Calculations on a surface Ni atom (bonded to 6 Al and 4 Ni, and to C of the adsorbate; 0.1 Å below the adsorbate-free surface's top heavy atom; one of 2 alike) beside reacted GaMe3 (split into C2H6Ga (on Ni) and CH3 (on Al and Ni)) on clean (110) surface of NiAl (coverage 1.08 × 10¹⁴ cm⁻²) with r2SCAN+rVV10 (remark: other products may be lower) yield a shortest bond length Ni-Al of 2.42 Å, a longest bond length Ni-Al of 2.52 Å, a shortest bond length Ni-Ni of 2.70 Å, a longest bond length Ni-Ni of 2.96 Å and a bond length Ni-C (to the adsorbate) of 2.24 Å.